Simulation summary

Crystal & Space group & System & Method & Strain energy [meV atom⁻¹] & Uniaxial stress σ (positive in tension) [GPa] \\
\hline
tetragonal MgScAlTe4 & I-4 & uniaxial strain ∥ [110]: +1% & GGA-PBEsol & 0.317 & 0.310 \\
trigonal Fe2Si & P-3m1 & uniaxial strain ∥ [0001]: +0.8% & LDA & 0.868 & 3.221 \\
hexagonal CoAl3 & P63/mmc & uniaxial strain ∥ [0001]: +1.5% & PET-OMat-S (machine-learned potential) & 2.136 & 3.163 \\
tetragonal K2MoOCl5 & I4mm & uniaxial strain ∥ [100]: -3% & SevenNet-l3i5+D3(BJ) (machine-learned potential) & 1.703 & -0.742 \\